Within MACE-MPA-0+D3(BJ) (machine-learned potential), ZrNBr (Pmmn) (+1.6% biaxial strain in the (001) plane, other dimensions held) is found to have a strain energy Es of 6.201 meV atom⁻¹ and a mean biaxial stress (tension positive) of 2.843 GPa.
Rb₃Co₂F₉ (P6₃/mmc) was studied in r2SCAN, where its largest local magnetic moment (spin contribution) equals 3.190 Bohr magnetons.
Within PET-OMat-S (machine-learned potential), GeSi₂O₆ (C2) (+2% axial strain in the [001] direction) is found to have an atomic volume of 13.8 A^3/atom.
spinel MnGa₂O₄ (-3% axial strain in the [110] direction) was studied in PBEsol, where its magnetization M equals 0.00 μ_B/atom.
2H-SnS₂ (P3̄m1) was studied in MACE-MPA-0+D3(BJ) (machine-learned potential), where its frequency of the lowest Γ-point optical mode (negative values denote imaginary frequencies) equals 200.8 1/cm.
Within PBE, ordered ZnS₀.₇₅Se₀.₂₅ (R3m) is found to have a frequency of the lowest Γ-point optical mode (negative values denote imaginary frequencies) of 52.98 1/cm, a one-third of the trace of the high-frequency dielectric tensor of 6.271 and a direction-averaged n(0) of 2.504.
Within r2SCAN, Ba2ZrTiO6 (P4/mmm) (-1% biaxial strain in the (110) plane) (remark: doubtful) is found to have an orientationally averaged effective hole mass (harmonic average) of 1.346 mₑ.
GeSiN2O (Cc) (+1.5% biaxial strain in the (100) plane) was studied in GLLB-SC, where its calculated minimum direct band gap equals 5.696 eV.
Within PBE, ScInAl2N4 (I-4) (+1% biaxial strain in the (001) plane) is found to have an atomic volume of 12.8 A^3/atom.
Within GW (G₀W₀@PBEsol), SnSSe (C2/m) (+2% uniaxial strain along [010], other dimensions held) is found to have a calculated minimum direct band gap of 1.417 eV.
A two-dimensional crystal of MoTe₂ (+3% in-plane uniaxial strain perpendicular to the shortest lattice vector) was studied in LDA, where its electron affinity equals 4.05 eV.
TaNb₂WC₄ (Pmm2) (biaxially strained by +3% in the (001) plane) was studied in PBE, where its density of states within about 0.2 eV of the Fermi energy equals 0.682 states/eV per atom.
NaCl-type CdTe was studied in PBE, where its density of states within about 0.2 eV of the Fermi energy equals 0.441 states/eV per atom, its average Fermi velocity equals 5.387 10⁵ m/s, its G_VRH equals 18.83 GPa, its E_Hill equals 49.89 GPa, its elastic stiffness c11 equals 82.66 GPa and its elastic stiffness c12 equals 29.86 GPa. In experiments on CdTe (F-43m), the shear modulus is 14.2 GPa. In experiments on CdTe (cubic, F-43m), the Young's modulus is 36.52 GPa.
ordered Ta₀.₂₅Nb₀.₇₅S₁.₇₅Te₀.₂₅ (Cm) was studied in r²SCAN+D3(BJ), where its ρ_calc equals 5.479 g/cc, its nearest-neighbor distance averaged over all atoms equals 2.483 angstrom, its unit-cell edge length a equals 25.89 angstrom, its b lattice parameter equals 3.321 angstrom, its c equals 5.863 angstrom and its angle β between the conventional lattice vectors a and c equals 102.6 degrees.
TaCuS₂ (P6₃mc) (biaxially strained by +3% in the (0001) plane) was studied in LDA (remark: doubtful), where its density of states within about 0.2 eV of the Fermi energy equals 0.046 states/eV per atom.
Within r2SCAN, TaMnFe4 (P-6m2) is found to have a density of states within about 0.4 eV of the Fermi energy of 0.509 states/eV per atom, a spin polarisation of the electronic states near the Fermi level of 6.94 % and a largest local magnetic moment (spin contribution) of 3.443 Bohr magnetons.